{"compound": "LaNiCu2", "space_group": "R3m, #160", "system": "neutral Cu monovacancy (10-fold site), 32-atom host supercell, chemical potentials taken from the elemental phases", "method": "HSE", "remark": "doubtful: it includes the strain energy of another functional's geometry", "formation energy [eV]": 0.63}